Calculated properties

When one Sb atom on free-standing pristine monolayer 1H-WS2 is calculated with rev-vdW-DF2 on r2SCAN+rVV10 geometries (remark: not checked against measurements; assumes that the spin changes freely), the ΔE‡ for passage through the sheet, relative to the landing site is 7.70 eV.

We ran DD-PBE0 on HSE06 geometries on the Mg_Ga defect in beta-gallium oxide (charge +1, spin 1, on the Ga site with 6 O at a mean 2.00 Å, about C1 symmetry, nucleus: Ga with 4 O at 1.81 to 1.92 Å, 1.92 Å from the atom with the most spin) (remark: the isotropic part lacks core polarization) and found that its Fermi contact term for ⁶⁹Ga is -38.8 MHz and its b(⁶⁹Ga) (axial hf term, A∥ = a + 2b) is 1.08 MHz.

When HfCp2Cl2 adsorbed on amorphous SiO2 with 4.1 OH per nm² (coverage 0.69 per nm², intact) is calculated with r2SCAN+rVV10 (remark: this method missed its lab check; one small patch, and a learned potential made the glass; the surface is metastable, as it has a lower form), the ΔE_ads (negative means binding) is -1.27 eV.

We ran PBEsol on an α-In2Se3 monolayer (subjected to -4% biaxial strain, after structural optimization of a polar input geometry, tetracoordinate metal beneath hexacoordinate metal) (remark: not checked against measurements; another form is lower than the polar one) and found that its in-plane lattice parameter a is 3.863 Å, its thickness t between the top and bottom planes of atoms is 6.95 Å, its height of the middle anion above the metals' mean is 0.399 Å, its perpendicular 2D polarization P⊥ (positive from bottom to top) is -11.20 pC/m, its electrostatic potential jump across the slab, top minus bottom vacuum is -1.265 V and its mean in-plane 2D stress (positive if tensile) is -4.48 N/m.

We ran PBEsol on HSE06 geometries on O_N-V_N in sinoite (disilicon dinitride oxide) (charge +1, spin 1/2, about C1 symmetry, nucleus: Si with 1 O at 1.61 Å and 2 N at 1.70 to 1.72 Å, with the most spin) (remark: this charge is never the stable one) and found that its net spin within the atom's Voronoi cell is 0.262 electrons.

When the Cu_i defect in AlCu3 (#59) (a < b setting) is calculated with r2SCAN + transition-state theory with r2SCAN vibrations (remark: this method missed its lab check on diffusion in compounds), the lg D of the migrating defect in the [001] direction (c axis), D in cm² s⁻¹, 300 °C is -3.4.

When SiCl2OH adsorbed on Si-terminated t-MoSi2(112) is calculated with rev-vdW-DF2, the total net Bader charge summed over the adsorbate atoms is -0.58 e, the ΔΦ upon adsorption (1 adsorbate per 1.24 nm²) is -0.14 eV and the highest adsorbate normal-mode frequency (harmonic approximation) is 3575 cm^-1.

We ran B3LYP-D4/C-PCM with no outer waters on the neutral complex [Ca(C3H2O4)(H2O)7] in water (square antiprismatic, singlet, ligand bound by 1 carboxyl O; ligand, in any protonation state: malonate) and found that its d(O–H) of the most positively charged hydrogen is 0.970 Å, its vibrational ZPE is 580.2 kJ mol⁻¹ and its co-ordination number of the calcium centre is 8.

We ran HSE06 (relaxed in HSE06) + transition-state theory with r2SCAN prefactors on low-density a-InGaZnO4 (5.24 g/cm³) with interstitial H (remark: a learned potential made the glass; the activation energy is too high, to judge by measurements) and found that its standard deviation among samples of the activation energy of the defect diffusivity D, charge +1, 100 to 400 °C is 0.19 eV.

When the Li_i defect in wurtzite zinc oxide (minimum-energy geometry along the jump path) is calculated with r²SCAN (remark: a rival form or path lies close; not checked against measurements), the lowest of the three principal elastic dipole components, charge +1, Fermi level pinned to the VBM (positive = lattice dilation) is 5.2 eV, the P2 (principal elastic dipole components ordered P1 ≤ P2 ≤ P3, positive = expansive), q = +1, EF = E_VBM is 6.3 eV and the largest eigenvalue of the defect force-dipole tensor at charge +1, with the Fermi level at the valence band edge (positive when the defect expands the lattice) is 6.3 eV.

We ran r2SCAN+rVV10 on the etch step HCl(g) → Cl (on 1 Hf) + H (on 1 O) (HCl splitting its H-Cl bond, starting over Hf and O) on fluorinated monoclinic HfO2(001), with 7.6 bridging F per nm² (surface area of 1.06 nm² per cell) (remark: not checked against measurements; the surface is metastable, as it has a lower form) and found that its product energy with respect to the separated reactants is -1.43 eV.

We ran HSE06 on r2SCAN geometries on an O atom (neighbours Zn at 1.94 Å (which has 3 O), Zn at 2.02 Å (4 O), Zn at 2.16 Å (5 O), In at 2.24 Å (6 O); 2.77 Å from the defect) at interstitial H (charge 0; as H on metal; nearest metals Zn at 1.7 Å, Zn at 1.7 Å, Zn at 2.6 Å, Zn at 2.8 Å and Zn at 3.1 Å) in amorphous oxide with a metal composition of In:Ga:Zn = 2:1:3 (remark: a learned potential made the glass; this form is never the stable one in HSE06) and found that its ¹⁷O isotropic hyperfine coupling constant is -8.6 MHz, its principal value of A(¹⁷O) with the smallest magnitude is 12.0 MHz, its intermediate-magnitude principal value of the ¹⁷O hyperfine tensor is 12.6 MHz and its largest-magnitude principal component of the oxygen-17 hyperfine interaction is -50.4 MHz.